{"compound": "SrZn2InGa", "space_group": "I4mm", "method": "PET-OMat-S (machine-learned potential)", "mean atomic volume [Å³/atom]": 23}
{"compound": "Y3PdIn2Al3", "space_group": "P-62m", "method": "r2SCAN meta-GGA", "mean atomic volume [Å³/atom]": 22}
{"compound": "TiCrAlC", "space_group": "P-6m2", "method": "MACE-MPA-0 (machine-learned potential)", "mean atomic volume [Å³/atom]": 12}
{"compound": "Be3HgS4", "space_group": "P-43m", "method": "MACE-MPA-0 (machine-learned potential)", "mean atomic volume [Å³/atom]": 17}
{"compound": "SrMg3C8", "space_group": "Cm", "method": "PET-OMat-S (machine-learned potential)", "mean atomic volume [Å³/atom]": 14}
{"compound": "Pd3Ni4", "space_group": "R3m", "method": "PET-OMat-S (machine-learned potential)", "mean atomic volume [Å³/atom]": 13}
{"compound": "V3Mo3Si2", "space_group": "R32", "method": "DFT (PBEsol)", "mean atomic volume [Å³/atom]": 13}
{"compound": "Ba3BiO", "space_group": "R-3m", "method": "DFT (PBEsol)", "mean atomic volume [Å³/atom]": 31}
{"compound": "ZrIrCo", "space_group": "Imma", "method": "DFT (PBEsol)", "mean atomic volume [Å³/atom]": 15}
{"compound": "Ni4MnFe3", "space_group": "I4/mmm", "method": "r²SCAN+rVV10", "remark": "doubtful: it relaxed to a cell whose proportions differ from the given one's by over 8%", "mean atomic volume [Å³/atom]": 11}
{"compound": "NbPtAg4", "space_group": "P2/m", "method": "HSEsol", "mean atomic volume [Å³/atom]": 16}
{"compound": "Zr4Rh3Co", "space_group": "Pm", "method": "r²SCAN+rVV10", "mean atomic volume [Å³/atom]": 17}
{"compound": "NaLa2TlSe2S2", "space_group": "P2/m", "method": "HSE06 hybrid DFT", "mean atomic volume [Å³/atom]": 30}
{"compound": "Ag6Au2Al", "space_group": "Immm", "method": "vdW-DF2", "mean atomic volume [Å³/atom]": 20}
{"compound": "PtCdAg3", "space_group": "Cm", "method": "HSE06 hybrid DFT", "mean atomic volume [Å³/atom]": 17}
{"compound": "CoNi2Si6", "space_group": "C2/m", "method": "DFT (PBEsol)", "remark": "doubtful: it relaxed to a cell whose proportions differ from the given one's by over 8%", "mean atomic volume [Å³/atom]": 13}
{"compound": "Pd3Al", "space_group": "Pm-3m", "method": "DFT (PBEsol)", "mean atomic volume [Å³/atom]": 14}
{"compound": "Mn2PtCu", "space_group": "F222", "method": "HSE06 hybrid DFT", "remark": "not the ground state", "mean atomic volume [Å³/atom]": 15}
{"compound": "CaYPt4Sn2", "space_group": "P-6m2", "method": "PET-MAD-S 1.6 (machine-learned potential)", "mean atomic volume [Å³/atom]": 20}
{"compound": "Ti2CoNi3Al10", "space_group": "Amm2", "method": "r²SCAN+rVV10", "mean atomic volume [Å³/atom]": 14}
{"compound": "NbAu4", "space_group": "I4/mmm", "method": "r2SCAN meta-GGA", "mean atomic volume [Å³/atom]": 18}
{"compound": "Si4C3Ge", "space_group": "Pmc21", "method": "PET-MAD-S 1.6 (machine-learned potential)", "mean atomic volume [Å³/atom]": 12}
{"compound": "InGaAl2N3P", "space_group": "Cm", "method": "DFT (PBEsol)", "mean atomic volume [Å³/atom]": 14}
{"compound": "Ga2S2Se", "space_group": "I41md", "method": "r2SCAN meta-GGA", "mean atomic volume [Å³/atom]": 25}